formula & case & method & remark & result \\
\hline
bare molybdenum(110) & reaction MoCl5 → MoCl4* + Cl* at a full inhibitor layer of phenylphosphonic acid (bound by PhPO3H2 → PC6H6O3* + ½ H2; 2.0 per nm²), 1.54 nm² of surface per supercell & rev-vdW-DF2//r2SCAN+rVV10 & not checked against measurements; from a constrained structure, not a true saddle; the inhibitors move aside, over an unknown barrier & transition-state energy (relative to the separated reactants) -0.95 eV \\
amorphous RuO2 film on Ru(0001) bearing 3.8 OH/nm² (model of the native oxide on Ru) & reaction [C4H11O3P]* + Ru(tmm)(CO)3 → [C4H11O3P]Ru(tmm)(CO)2* + CO (Ru(tmm)(CO)3 = tricarbonyl(trimethylenemethane)ruthenium) at a full inhibitor layer of butylphosphonic acid (bound by BuPO3H2 + OH* → PC4H10O3* + H2O; 3.8 per nm²), 1.57 nm² of surface per supercell & optB88-vdW//r2SCAN+rVV10 & not checked against measurements; its electronic state is in doubt; one patch of a glass that a learned potential made & transition-state energy (relative to the separated reactants) 0.96 eV; activation barrier (from the adsorbed state) 1.83 eV; reaction energy (from the separated reactants to the adsorbed products) 0.35 eV; reaction energy (from the separated reactants to the separated products) 0.77 eV \\
amorphous HfO2 surface with an OH density of 6.7 nm⁻² & reaction SiMe2(nOct)(NMe2) → SiMe2(nOct)* + NMe2* (SiMe2(nOct)(NMe2) = (dimethylamino)dimethyl(octyl)silane), 2.39 nm² of surface per supercell & r2SCAN+rVV10 & this method missed its lab check on barriers; one patch of a glass that a learned potential made & transition-state energy (relative to the separated reactants) -0.34 eV \\
hydroxylated hexagonal La2O3(0001), with 10.0 OH per nm² & reaction [C4H9S]* + Ru(tmm)(CO)3 → [C4H9S]Ru(tmm)(CO)2* + CO (Ru(tmm)(CO)3 = tricarbonyl(trimethylenemethane)ruthenium) at a full inhibitor layer of butanethiol (bound by BuSH + OH* → C4H9S* + H2O; 5.8 per nm²), less one molecule per cell,, 1.20 nm² cell & ωB97M-V//r2SCAN+rVV10 & not checked against measurements; a higher saddle may lie on the way; a spectator ligand has slipped on or left its metal; an unconfirmed saddle; other bonds change too; the slab has a lower form; the surface has many forms, and lower ones may exist & transition-state energy (relative to the separated reactants) 2.62 eV; activation barrier (from the adsorbed state) 3.31 eV \\
bare cobalt(0001) & reaction [C4H9S]* + MoCl5 → Cl* + [C4H9S]MoCl4 at a full inhibitor layer of butanethiol (bound by BuSH → C4H9S* + ½ H2; 6.1 per nm²), 1.47 nm² of surface per supercell & r2SCAN+rVV10 & not checked against measurements; a higher saddle may lie on the way; an inhibitor lifts off the surface, over an unknown barrier; from a constrained structure, not a true saddle; includes a rearrangement of the surface; the top may be a constrained point on the way into the layer & transition-state energy (relative to the separated reactants) 0.87 eV \\
amorphous SiO2 surface with an OH density of 4.1 nm⁻² & reaction O-H* + MoO2Cl2 → O-MoO2Cl* + HCl at a full inhibitor layer of (dimethylamino)dimethyl(octyl)silane (bound by SiMe2(nOct)(NMe2) + H* → SiC10H23* + C2H7N; 2.8 per nm²), 1.45 nm² of surface per supercell & r2SCAN+rVV10 & not checked against measurements; an unconfirmed saddle; one patch of a glass that a learned potential made; the slab has a lower form & transition-state energy (relative to the separated reactants) 1.37 eV; activation barrier (from the adsorbed state) 2.04 eV \\
bare Rh(111) & reaction Hf(NMe2)4 → Hf(NMe2)3* + NMe2* (Hf(NMe2)4 = tetrakis(dimethylamido)hafnium) at a full inhibitor layer of butanethiol (bound by BuSH → C4H9S* + ½ H2; 7.0 per nm²), less one molecule per cell,, 0.99 nm² cell & rev-vdW-DF2//r2SCAN+rVV10 & not checked against measurements; a surface atom is drawn up, over an unknown barrier; from a constrained structure, not a true saddle; its electronic state is in doubt; r2SCAN+rVV10's magnetism here may be an artefact; the reference layer relaxed to a lower form & transition-state energy (relative to the separated reactants) 5.76 eV; activation barrier (from the adsorbed state) 6.34 eV; shift of the transition-state energy by the inhibitor (inhibited less uninhibited surface, each at its best site) 8.26 eV \\
bare tungsten(110) & reaction SiH3(NiPr2) → SiH2(NiPr2)* + H* (SiH3(NiPr2) = (diisopropylamino)silane) at a full inhibitor layer of butanethiol (bound by BuSH → C4H9S* + ½ H2; 6.1 per nm²), 1.48 nm² of surface per supercell & r2SCAN+rVV10 & not checked against measurements; from a constrained structure, not a true saddle & transition-state energy (relative to the separated reactants) 5.30 eV; activation barrier (from the adsorbed state) 5.67 eV \\